formula  space group  system  method  result
cubic Zn2Ti3N  P4_132  (110) surface  r2SCAN  E_surf 2.1 J/m^2
monoclinic Sn3In2S7  P2_1/m  (102) surface  r2SCAN  valence band maximum below the vacuum level 5.5 eV
Cd2SnO4  Pbam  (111) surface  r2SCAN+rVV10  valence band maximum below the vacuum level 6.2 eV
orthorhombic GaNiLa2  Amm2  (001) surface, NSP calculation  r2SCAN+rVV10  E_surf 0.9 J/m^2
orthorhombic BaTeS3  Pnma  -  r2SCAN+rVV10  ΔEf -1.1 eV atom⁻¹
tetragonal Ni2ZnO4  I4_1/a  -  PBEsol  volume 10 Å³/atom
orthorhombic AlIn2Sb3  Imm2  (010) surface  r2SCAN+rVV10  valence band maximum below the vacuum level 4.8 eV
orthorhombic Co5CaP3  Cmcm  -  r2SCAN  volume 13 Å³/atom
triclinic nickel(II) metavanadate  -  -  r2SCAN+U  compression modulus 108 GPa
Na3BeH5  I4/mcm  -  HSE06  calculated electronic band gap 5.0 eV
orthorhombic Y2Te5  Cmcm  -  r2SCAN  magnetic moment 0.0 Bohr magnetons per atom
trigonal CdSb2O6  P-31m  -  r2SCAN  ΔEf -1.5 eV atom⁻¹